Task: estimate the HSE06 result for C4H5EuN2O7S [P21/c, monoclinic].
Answer: calculated band gap energy E$_g$ of the free-standing monolayer 3.00 eV

Task: estimate the r²SCAN+rVV10 with HSE06 band edges result for a chromium atom occupying a gallium lattice site (Cr$_\text{Ga}$) in tetragonal Ga$_4$GeSb$_2$Te [I-42m, no. 121] (in the growth that favours it most).
Answer: defect formation energy with E$_F$ halfway between the VBM and CBM 1.64 eV